Computed values

| compound | space group | system | method | energy relative to the unstrained cell [meV/atom] | uniaxial stress, positive in tension [GPa] |
|---|---|---|---|---|---|
| SnSi2Ge3 | Imm2, orthorhombic | -3% [010] uniaxial strain, lateral dimensions fixed | SevenNet-l3i5 (machine-learned potential) | 7.695 | -3.500 |
| monoclinic HfO2 | P21/c | -1% uniaxial strain along [010] | PET-OMAD-S (machine-learned potential) | 0.907 | -2.495 |